DFT results

r2SCAN+rVV10 predicts that one H2 molecule in amorphous Sc2O3 (at one cell's bottleneck, in a ring of 3 Sc and 3 O atoms, centred 1.83 Å from the nearest atom of the undisturbed glass, closest contact H to O 1.87 Å, at the transition state) (remark: a learned potential made the glass; bonds of the glass change; for the intact gas, which may also react with the glass) has a harmonic wavenumber of the guest with the glass held still (highest mode) of 4220 cm-1, a harmonic wavenumber of the guest with the glass held still (2nd highest mode) of 1120 cm-1, a harmonic wavenumber of the guest with the glass held still (3rd highest mode) of 980 cm-1, a harmonic wavenumber of the guest with the glass held still (4th highest mode) of 850 cm-1 and a harmonic wavenumber of the guest with the glass held still (5th highest mode) of 540 cm-1.